DFT results

DFT-PBEsol run on ordered ZrNCl₀.₇₅Br₀.₂₅, neutral Br-on-Cl antisite (Br(Cl)) (site 2 of 2) in a sheet, 36-atom simulation cell, with respect to the elemental phases finished: formation energy E_f = 0.37 eV
DFT-PBEsol run on AlB2-type YB2 [P6/mmm], neutral O interstitial, 24-atom cell finished: largest atomic shift in the host crystal = 0.434 Å
PBE+D4 run on CuGaAsBr [R3m], (11-20) surface, 8.1 Å film (remark: doubtful: it includes the strain energy of another functional's geometry) finished: specific surface energy = 0.52 J m-2
DFT-PBE run on MgZnTe2 [P3m1], (11-20) surface, 13.4 Å film finished: specific surface energy = 0.22 J m-2
DFT (LDA) run on wurtzite BP, (101̄0)-oriented surface, film thickness 8.3 Å (remark: doubtful: it includes the strain energy of another functional's geometry) finished: specific surface energy = 1.73 J m-2
MACE-MPA-0 (machine-learned potential) run on ordered AlP₀.₅As₀.₅ [Pmn2₁, no. 31] finished: enthalpy of formation = -0.56 eV atom⁻¹
DFT-PBE run on L12 AlCu₃ (remark: doubtful: it includes the strain energy of another functional's geometry) finished: enthalpy of mixing ΔH_mix with respect to pure Fm3̄m aluminum and Fm3̄m copper = -177.8 meV per atom
RPBE run on LiBC₅ [Amm2, no. 38], (010)-oriented surface, film thickness 7.6 Å finished: valence band maximum below the vacuum level = 5.18 eV
DFT-PBE run on Ba2ZrSnO6 [P4/mmm], Bi substituting for Sn, 1 in 4 finished: cell parameter a = 5.990 Å, c lattice constant = 4.255 Å, mean distance between the dopant and its 6 nearest neighbours = 2.208 Å, ΔV_atom/V_atom = 2.302 %
SevenNet-l3i5 (machine-learned potential) run on ordered Ge₀.₃₇₅Sn₀.₃₇₅Si₀.₂₅ [Cm, no. 8] finished: V/N = 26.7 Å^3/atom
DFT-PBE run on SrAuSi₃ [I4mm, no. 107], neutral Si-on-Au antisite (Si(Au)), 25-atom simulation cell, with respect to the elemental phases (remark: doubtful) finished: formation energy E_f = 1.45 eV
GFN1-xTB (tight binding) run on CSi₃ [P3m1, no. 156], neutral Si vacancy (V(Si)) (next to 1 C), supercell size: 36 atoms finished: electronic DOS in a window of about ±0.4 eV centered on the Fermi energy = 0.135 states/eV per atom
DFT-PBEsol run on Al2CTe [R3m], (11-20) surface, 5.4 Å film finished: valence band maximum below the vacuum level = 4.39 eV
Stillinger-Weber (force field) run on CdZn2SeTe2 [P3m1] finished: polycrystalline shear modulus in the Voigt-Reuss-Hill approximation = 23.55 GPa, Hill Young's modulus EH = 61.88 GPa, C11 = 83.78 GPa, C12 = 38.97 GPa, C13 = 38.55 GPa, C33 = 100.4 GPa
MACE-MPA-0 (machine-learned potential) run on ZnSiN₂ [R3m, no. 160], (112̄0)-oriented surface, film thickness 4.6 Å finished: specific surface energy = 1.23 J m-2
DFT-PBEsol run on ordered Cd₀.₂Hg₀.₈S [I4̄m2, no. 119], neutral Hg self-interstitial (Hgᵢ), 30-atom simulation cell, with respect to the elemental phases finished: formation energy E_f = 2.06 eV